Simulation summary

Calculations on the gas-phase reaction Al(Me-amd)Cl2 → Al(CH3NC(CH3)NCH2)Cl2 + H (Me-amd: N,N'-dimethylacetamidinate) with PBE0-D3(BJ) (remark: not checked against measurements) yield a heat of reaction, ΔH, at 298 K of 354.0 kJ mol⁻¹ and a ΔS_rxn (298 K, 1 bar) of 104 J/(mol K).
Calculations on N on O's site next to Zr on Si's site in alpha-quartz SiO2 in P3221 (charge +1, C1 symmetry, atom: the defect's N, with 1 O, 1 Si and 1 Zr as neighbours) with RPBE at r2SCAN's lattice (remark: the structure may be metastable in r2SCAN) yield a largest wavenumber from the one-atom partial Hessian (rest of the lattice frozen) of 835 cm-1.
With HSE06 hybrid DFT, we obtain for Hg on Al's site in wurtzite AlN in P63mc (net spin 2 μB at charge +1 and 1 μB at charge 0) (remark: from an extrapolated curve; such barriers missed their lab check, and real ones can be far lower) a classical hole capture barrier at charge 0 from the configuration coordinate diagram of 0.00 eV.
Calculations on substitutional Sb on the In site (Sb_In) in zinc-blende indium phosphide (neutral, defect concentration 1 × 10²⁰ cm⁻³) with PBEsol (partly with r2SCAN force constants) + T-matrix and Boltzmann transport (remark: the same calculation in r2SCAN missed its lab check; from a small supercell, whose images affect the defect strongly; the force constants are rough) yield a suppression of the phonon thermal conductivity at room temperature of 70 % and a defect contribution to the thermal resistivity at room temperature of 46 m K/kW.
Calculations on an O atom (bonded to 1 In and 2 Ga at 1.80 to 2.14 Å) in amorphous In-Ga-Zn-O (In:Ga:Zn = 1:4:1) (pristine structure from quench run 1) with LAK on r2SCAN geometries (remark: such values missed their lab check; a learned potential made the glass) yield an oxygen-17 quadrupolar coupling C_Q of 5.04 MHz.
With PBE0-D3(BJ)/SMD//B3LYP-D4, we obtain for the aqueous cleavage of the Si-Si bond of SiH3-SiH3 (a cluster model of silicon) by acid hydrolysis with H3O⁺ (3 further explicit waters, etchant at 1 mol/L, direct path with no adduct) (remark: this method missed its lab check; probably too high, as the hydronium must stay beside the bond) a G(reactant complex) − G(separated reactants) at 25 °C of 30.5 kJ mol⁻¹, a Gibbs energy of activation Δ‡G at 25 °C referenced to the separated reactants (Si–O bond making, Si–Si bond breaking, 2 hydrogen transfers) of 167.6 kJ mol⁻¹ and a relative free energy of the product complex (PC) at 25 °C, with the sum of the isolated reactants set to zero of -15.1 kJ mol⁻¹.
With r2SCAN with semicore states, we obtain for an O atom (bonded to 2 In, 1 Ga and 1 Zn at 1.92 to 2.27 Å) in amorphous In-Ga-Zn oxide (In:Ga:Zn = 2:1:1) (defect-free, quenched sample 1) (remark: such values missed their lab check; a learned potential made the glass) an oxygen-17 quadrupolar coupling C_Q of -2.80 MHz.
With CCSD(T)//PBE0-D3(BJ), we obtain for the gas-phase reaction S(NEtMe)2 → S(NHMe)(NEtMe) + C2H4 (remark: not checked against measurements) a ΔrH(298 K) of 80.6 kJ mol⁻¹.
Calculations on the aqueous Zr–O cleavage intermediate of Zr(OH)3-OZr(OH)3 (cluster model for ZrO2) with HF as the attacking reagent (3 further explicit waters, etchant at 1 mol/L, a path on which the metal first binds the new group; at this point: with the bond whole and a new group other than water on the metal) with B3LYP-D4/C-PCM yield a Zr–O distance to the leaving group of 2.159 angstrom, a new-bond length d(Zr–F) of 2.009 angstrom and a new bond–leaving group bond angle of 159 degrees.
Calculations on Ce-doped polar orthorhombic ZrO2 (Pca2₁) with Ce on 18.8% of cation sites (σ = 0, Zr26Ce6O64 SQS (one configuration), homogeneous P reversal through P4_2/nmc) with DFT (PBEsol) (remark: not checked against measurements) yield a polarization switching barrier of 8.0 meV per formula unit, an energy of the switched state referenced to the as-built state, dopants staying on the same sites of 1.0 meV per formula unit and a switched charge density along c divided by two (P_s) of 42.0 μC/cm2.
Calculations on the band of the rock of CH3 bonded to N (the 3rd highest in wavenumber of 3 such; 4 modes per cell) at the reacting site after the step Si-H* + HfCp(NMe2)3 → Si-Hf(C5H5)(NMe2)2* + HNMe2 on Si(100)-(2×1)-H phase with all dimers doubly occupied as H–Si–Si–H (cell area 1.2 nm²) with r2SCAN+rVV10 (remark: the product may have lower forms) yield a fraction of the band's vibrational character from the assigned motion of 79 %.
Calculations on the reaction CoH(PF3)* → CoH* + PF3* on Co/Si-terminated CoSi(100) with harmonic transition-state theory on RPBE//rev-vdW-DF2 (remark: no saddle, as the path falls straight to the products) yield a decadic logarithm of the forward rate coefficient in s⁻¹ at 200 °C of 11.9, a decadic logarithm of the forward rate coefficient in s⁻¹ at 300 °C of 11.9, a decadic logarithm of the forward rate coefficient in s⁻¹ at 400 °C of 12.0 and a log10 of the site-normalized backward rate constant in s⁻¹ at unit coverages, 300 °C of 11.5.
Calculations on the gas-phase dissociation InCl(NMe2)2 → InCl(NMe2) + NMe2 with ωB97M-V//ωB97X-D3(BJ) (remark: not checked against measurements) yield an energy required to break the bond at T = 0 K of 2.21 eV.
Calculations on the gas-phase DEA reaction P(O)H + e⁻ → PO + H⁻ with r2SCAN-D4//ωB97X-D3(BJ) (remark: not checked against measurements) yield a 0 K thermochemical threshold energy of 2.01 eV.
Calculations on dissociative electron ionisation of an isolated COS molecule giving neutral CO, S⁺ and 2 outgoing electrons with r2SCAN-D4//ωB97X-D3(BJ) (remark: not checked against measurements) yield a 0 K thermochemical threshold energy of 14.02 eV.
Calculations on [Ce(SO4)(H2O)7]⁺(aq) = [Ce(SO4)(OH)(H2O)6](aq) + H⁺(aq) (ligand, in any protonation state: sulfate) with ωB97M-V/SMD//B3LYP-D4 with no outer waters and a literature proton hydration energy (remark: this method missed its lab check; the method's mean absolute error on like measurements is 4.1 log units) yield a negative base-10 logarithm of the acid dissociation constant at 25 °C of 8.8 and a ΔG° of reaction at 25 °C of 50.1 kJ mol⁻¹.
With r2SCAN meta-GGA, we obtain for Cl interstitial in amorphous InGaZnO4 (charge -1, as a chloride ion, with Cl bonded to In at 2.65 Å, Zn at 2.75 Å, Zn at 2.75 Å, In at 2.95 Å) (remark: a learned potential made the glass) a harmonic wavenumber of the highest localised defect vibration (host immobilised) of 242 cm-1 and a Bader charge of that Cl of -0.72 e.
Calculations on the reaction N-H* + HfCp(NMe2)3 → N-Hf(C5H5)(NMe2)2* + HNMe2 (HfCp(NMe2)3 = (cyclopentadienyl)tris(dimethylamido)hafnium) at a full inhibitor layer of benzotriazole (bound by benzotriazole + NH2* → C6H4N3* + NH3; 3.4 per nm²) on non-crystalline Si3N4 with 4.3 surface NH2 and 4.3 surface NH per square nanometer (1.16 nm² supercell) with HSE06-D3(BJ)//r2SCAN+rVV10 (remark: not checked against measurements; from a constrained structure, not a true saddle; its edge-sharing tetrahedra may be unusually reactive; one patch of a glass that a learned potential made; the slab has a lower form) yield an apparent activation energy relative to the separated reactants of 5.01 eV, an activation energy from the adsorbed state of 5.82 eV and a shift of the transition-state energy by the inhibitor, inhibited less uninhibited surface, each at its best site of 5.60 eV.
Calculations on the gas-phase electron-impact dissociative ionization e + AsOF3 → AsOF2⁺ + F + 2e with ωB97M-V//ωB97X-D3(BJ) (remark: not checked against measurements) yield a 0 K thermochemical threshold energy of 15.28 eV.
Calculations on the SiH2–ScSi(010) adsorption system (scandium/silicon surface termination, Miller indices in the c < a < b setting) with RPBE//rev-vdW-DF2 (remark: the same calculation in rev-vdW-DF2 missed its lab check; the program warned about an electronic state) yield an energy of formation from SiH4(g) and H2(g) of -0.36 eV.
Calculations on CH3N(C)CH2(a) → CH3NC(a) + CH2(a) on the molybdenum (110) surface with harmonic transition-state theory on rev-vdW-DF2 (remark: this method missed its lab check on barriers) yield a decadic logarithm of the forward rate coefficient in s⁻¹ at 200 °C of 8.1, a decadic logarithm of the forward rate coefficient in s⁻¹ at 300 °C of 9.1, a decadic logarithm of the forward rate coefficient in s⁻¹ at 400 °C of 9.8 and a log10 of the site-normalized backward rate constant in s⁻¹ at unit coverages, 300 °C of -1.4.
With r2SCAN + T-matrix and Boltzmann transport, we obtain for substitutional Au on the Al site (Au_Al) in sapphire (aluminum oxide) (q = +2, defect density 1×10²⁰ cm⁻³, RTA at 300 K, without phonon-carrier scattering) (remark: this method missed its lab check on dopants that give free carriers; the defect's scattering is probably a little low; may not be converged in the phonon mesh) a frequency at which the cumulative κ_L reaches 50% of its total of 4.8 THz and a phonon mean free path (MFP) at which cumulative κ reaches 50% of the total of 28 nm.
Calculations on the elementary step SiF(CH3)3* + * → Si(CH3)3* + F* on Ir(111) with optB88-vdW//rev-vdW-DF2 (remark: the same calculation in rev-vdW-DF2 missed its lab check) yield a forward barrier E_a,fwd, referenced to the adsorbed reactant of 1.22 eV and an E_TS relative to the gas-phase reactant of 0.70 eV.
With PBEsol (partly with r2SCAN force constants) + T-matrix and Boltzmann transport, we obtain for Cl on a lattice site (Cl_C) in diamond (carbon) (charge state +2, 1 unpaired electron, free-carrier scattering neglected, defect concentration 1 × 10²⁰ cm⁻³, T = 300 K, RTA) (remark: the same calculation in r2SCAN missed its lab check on dopants that give free carriers; leaves out scattering by the defect's spin or reorientation; from a small supercell, whose images affect the defect strongly; the force constants are rough) a frequency at which the cumulative κ_L reaches 50% of its total of 7.2 THz and a phonon mean free path (MFP) at which cumulative κ reaches 50% of the total of 240 nm.
With r2SCAN+rVV10, we obtain for CoCp(CO)2 adsorbed on bare NiAl(110) (intact molecule, surface coverage 1.08 nm^-2) a minimum Co-Al distance between adsorbate Co and surface Al of 2.48 angstrom, a minimum C-Ni distance between adsorbate C and surface Ni of 1.87 angstrom, a maximum adsorption-induced Co–C bond length change of 0.179 angstrom, a maximum adsorption-induced C–O bond length change of 0.033 angstrom and a maximum adsorption-induced C–C bond length change of -0.021 angstrom.
With r2SCAN+rVV10//PBE0-D3(BJ), we obtain for the gas-phase reaction Al2I6 → 2 AlI3 (remark: not checked against measurements) a ΔH_diss at 298 K of 103.4 kJ mol⁻¹.
Calculations on the gas-phase reaction NiI2 + SiH4 → NiHI + SiH3I with ωB97M(2)//PBE0-D3(BJ) (remark: not checked against measurements) yield a ΔrH(298 K) of 103.6 kJ mol⁻¹.
With LAK on r2SCAN geometries, we obtain for an In atom (neighbours O at 2.09, 2.14, 2.21, 2.22, 2.23 and 2.33 Å; nearest metal Zn at 3.05 Å; 3.71 Å from the defect) at interstitial H (charge 0; as H on metal; nearest metals Zn at 1.7 Å, In at 2.2 Å, Zn at 2.3 Å, Zn at 2.7 Å and In at 3.2 Å) in non-crystalline In-Zn oxide of metal composition In:Zn = 1:2 (remark: a learned potential made the glass; the structure isn't a minimum in HSE06; the isotropic part lacks core polarization; this form is never the stable one in HSE06) an isotropic hyperfine parameter a for In-115 of -42.7 MHz, a ¹¹⁵In A-tensor principal value (smallest by absolute value) of -42.1 MHz, a ¹¹⁵In hyperfine coupling tensor principal component (intermediate in magnitude) of -42.7 MHz and a ¹¹⁵In HFCC (largest-magnitude principal component) of -43.3 MHz.
Calculations on O in place of N at the 180° domain wall on (10-10) in wurtzite GaN (the zigzag inversion boundary IDB*, charge +1, one defect per 99 Å² of wall) with LDA on r2SCAN+rVV10 geometries (remark: not checked against measurements; uncorrected for its images' field, which can attract the wall) yield a binding energy between defect and domain wall, E_b > 0 for attraction of 0.197 eV and a defect energy offset between the two domains, magnitude of 0.000 eV.
With DFT (PBEsol), we obtain for the band of the in-plane vibration of H bonded to three Ru (the higher in wavenumber of 2 such; one mode per cell) at the reacting site after the step EtSH → SEt* + H* (EtSH dissociates at a bond to H) on adsorbate-free Ru(0001) (cell area 1.0 nm²) (remark: such values missed their lab check in r2SCAN+rVV10; the product may have lower forms) a harmonic vibrational wavenumber ν̃ of 843 cm-1.
With r2SCAN meta-GGA, we obtain for m-phase ZrO2 (P21/c) containing lanthanum at 3.12% and tantalum at 3.12% of all cations (fully relaxed, single Zr30LaTaO64 SQS) (remark: not checked against measurements) an energy referenced to the polar Pca21 structure of -40.8 meV per formula unit.
Calculations on Rh_4 on clean ZrN(100) (not reacted with the substrate) with r2SCAN+rVV10 (remark: this method missed its lab check) yield an energy of the heaped or upright form less the flat-lying form of -0.03 eV.